{"compound": "melt-quenched amorphous Ge49Sb15Se36", "method": "r²SCAN with HSE06's shift", "remark": "a learned potential made the glass", "n (λ = 1550 nm)": 4.167}
{"compound": "amorphous Si50Li30B20 oxide", "method": "r²SCAN+rVV10", "remark": "a learned potential made the glass", "material density [g/cm3]": 2.296, "Young's modulus of elasticity [GPa]": 61.3, "average coordination number of the cations": 3.78, "mean bond length ⟨d⟩ [Å]": 1.697, "formation energy relative to the pure elements [eV/atom]": -2.77}
{"compound": "melt-quenched amorphous 62.6Ta2O5-37.4TiO2 (mol%)", "method": "r²SCAN", "remark": "a learned potential made the glass", "εs": 20.9}
{"compound": "amorphous N55Si30B15 at 2.854 g/cm³", "method": "r²SCAN with HSE06's shift", "remark": "a learned potential made the glass; this method failed a lab check: refractive index", "n (λ = 633 nm)": 2.053}
{"compound": "melt-quenched amorphous Ge20Si5Se45Te30", "method": "r²SCAN+rVV10", "remark": "a learned potential made the glass", "material density [g/cm3]": 4.550, "Young's modulus of elasticity [GPa]": 15.5, "average atomic coordination": 2.53, "mean bond length ⟨d⟩ [Å]": 2.478, "formation energy relative to the pure elements [eV/atom]": -0.120}
{"compound": "melt-quenched amorphous As40Se48Te12", "method": "HSE", "remark": "a learned potential made the glass", "computed band gap (tail states excluded) [eV]": 1.95}
{"compound": "melt-quenched amorphous H46B35Si10O9 (ρ = 1.782 g/cm³)", "method": "r²SCAN+rVV10", "remark": "a learned potential made the glass", "Young's modulus of elasticity [GPa]": 68.4, "average atomic coordination": 4.66, "mean bond length ⟨d⟩ [Å]": 1.757, "formation energy relative to the pure elements [eV/atom]": -0.310, "scalar pressure [GPa]": 6.3}
{"compound": "melt-quenched amorphous Si22B15C50N13 (ρ = 3.073 g/cm³)", "method": "r²SCAN with HSE06's shift", "remark": "a learned potential made the glass; this method failed a lab check: refractive index", "n (λ = 633 nm)": 2.800}
{"compound": "amorphous Si33Ge5Se62", "method": "r²SCAN with HSE06's shift", "remark": "a learned potential made the glass; this method failed a lab check: Tauc gap, between like materials", "computed Tauc gap energy ET [eV]": 2.28}
{"compound": "a-Fe51Co37Ta12", "method": "r²SCAN", "remark": "a learned potential made the glass", "material density [g/cm3]": 9.708, "average atomic coordination": 12.7, "mean bond length ⟨d⟩ [Å]": 2.610, "formation energy relative to the pure elements [eV/atom]": 0.0679}
{"compound": "melt-quenched amorphous As20Ge14Se66", "method": "r²SCAN with HSE06's shift", "remark": "a learned potential made the glass; this method failed a lab check: Tauc gap, between like materials", "computed Tauc gap energy ET [eV]": 1.63}
{"compound": "melt-quenched amorphous 35.1In2O3-37.8SiO2-27WO3 (mol%)", "method": "r²SCAN with HSE06's shift", "remark": "a learned potential made the glass", "computed Tauc gap energy ET [eV]": 3.91, "n (λ = 633 nm)": 1.885}
{"compound": "melt-quenched amorphous 70.8ZnO-25GeO2-4.2In2O3 (mol%)", "method": "r²SCAN with HSE06's shift", "remark": "a learned potential made the glass", "n (λ = 633 nm)": 1.943}
{"compound": "melt-quenched amorphous Ge43As22Sb5Se30", "method": "r²SCAN with HSE06's shift", "remark": "a learned potential made the glass", "n (λ = 1550 nm)": 4.121}
{"compound": "amorphous Sb50Si18Te32", "method": "r²SCAN with HSE06's shift", "remark": "a learned potential made the glass; this method failed a lab check: Tauc gap, between like materials", "computed Tauc gap energy ET [eV]": 0.380}
{"compound": "melt-quenched amorphous 47.1Bi2O3-52.9PbO (mol%)", "method": "r²SCAN+rVV10", "remark": "a learned potential made the glass", "material density [g/cm3]": 8.244, "Young's modulus of elasticity [GPa]": 31.8, "average coordination number of the cations": 4.43, "mean bond length ⟨d⟩ [Å]": 2.269, "formation energy relative to the pure elements [eV/atom]": -1.23}
{"compound": "melt-quenched amorphous 36.2Ta2O5-55.1TiO2-8.7Bi2O3 (mol%)", "method": "r²SCAN", "remark": "a learned potential made the glass", "εs": 24.4}
{"compound": "melt-quenched amorphous As24Ge11.5S64.5", "method": "r²SCAN+D3", "remark": "a learned potential made the glass", "energy of formation (E_form) [eV/atom]": -0.138}
{"compound": "melt-quenched amorphous Si0.79Al0.13Sr0.08O0.571N0.856", "method": "r²SCAN", "remark": "a learned potential made the glass", "εs": 7.75}
{"compound": "a-Co88B12", "method": "r²SCAN", "remark": "a learned potential made the glass", "material density [g/cm3]": 8.590, "average atomic coordination": 12.4, "mean bond length ⟨d⟩ [Å]": 2.447, "formation energy relative to the pure elements [eV/atom]": 0.0785}
{"compound": "melt-quenched amorphous As15Se73S12", "method": "r²SCAN+rVV10", "remark": "a learned potential made the glass", "material density [g/cm3]": 4.054, "Young's modulus of elasticity [GPa]": 12.9, "average atomic coordination": 2.15, "mean bond length ⟨d⟩ [Å]": 2.353, "formation energy relative to the pure elements [eV/atom]": 0.0508}
{"compound": "melt-quenched amorphous 40.7Ta2O5-22Bi2O3-37.4TiO2 (mol%)", "method": "r²SCAN with HSE06's shift", "remark": "a learned potential made the glass", "computed Tauc gap energy ET [eV]": 4.14, "n (λ = 633 nm)": 2.236}
{"compound": "melt-quenched amorphous Si20C30O10H40 (ρ = 2.384 g/cm³)", "method": "r²SCAN with HSE06's shift", "remark": "a learned potential made the glass; this method failed a lab check: refractive index", "n (λ = 633 nm)": 2.078}
{"compound": "melt-quenched amorphous Si0.64Ca0.28Al0.08O0.84N0.56", "method": "r²SCAN with HSE06's shift", "remark": "a learned potential made the glass", "computed Tauc gap energy ET [eV]": 5.38, "n (λ = 633 nm)": 1.777}
{"compound": "melt-quenched amorphous 96.9SiO2-3.1La2O3 (mol%)", "method": "r²SCAN+rVV10", "remark": "a learned potential made the glass", "material density [g/cm3]": 2.410, "Young's modulus of elasticity [GPa]": 63.8, "average coordination number of the cations": 4.06, "mean bond length ⟨d⟩ [Å]": 1.672, "formation energy relative to the pure elements [eV/atom]": -3.01}
{"compound": "melt-quenched amorphous Hf0.56Si0.35Al0.09O0.782N0.782", "method": "r²SCAN with HSE06's shift", "remark": "a learned potential made the glass", "computed Tauc gap energy ET [eV]": 3.76, "n (λ = 633 nm)": 2.188}
{"compound": "melt-quenched amorphous H44C29Si17O10 (ρ = 2.284 g/cm³)", "method": "r²SCAN with HSE06's shift", "remark": "a learned potential made the glass; this method failed a lab check: refractive index", "n (λ = 633 nm)": 2.006}
{"compound": "amorphous La50Ta50 oxide", "method": "r²SCAN with HSE06's shift", "remark": "a learned potential made the glass", "computed Tauc gap energy ET [eV]": 5.09, "n (λ = 633 nm)": 2.068}
{"compound": "amorphous As50Te39Se11", "method": "r²SCAN with HSE06's shift", "remark": "a learned potential made the glass; this method failed a lab check: Tauc gap, between like materials", "computed Tauc gap energy ET [eV]": 0.903}
{"compound": "melt-quenched amorphous Si46C33H21 (ρ = 2.357 g/cm³)", "method": "r²SCAN with HSE06's shift", "remark": "a learned potential made the glass; this method failed a lab check: refractive index", "n (λ = 633 nm)": 2.768}
{"compound": "melt-quenched amorphous Si10C90 (ρ = 3.299 g/cm³)", "method": "r²SCAN with HSE06's shift", "remark": "a learned potential made the glass; this method failed a lab check: refractive index", "n (λ = 633 nm)": 2.884}
{"compound": "melt-quenched amorphous 75.9SiO2-14.4CaO-7.2MgO-2.6Al2O3 (mol%)", "method": "r²SCAN", "remark": "a learned potential made the glass", "εs": 5.74}